Simulation summary

cubic Mg$_4$SnGeO$_8$ (F-43m, No. 216)
functional: HSE06
calculated E$_g$: 4.5 eV

InAg2Sb (Pmmm)
functional: HSE06
calculated E$_g$: 0.0 eV

AlSiCN (P3m1), at 8 GPa
functional: PBEsol
calculated E$_g$: 3.2 eV

In3GaTeS3 (Pm)
functional: r2SCAN+D3(BJ)
calculated E$_g$: 1.2 eV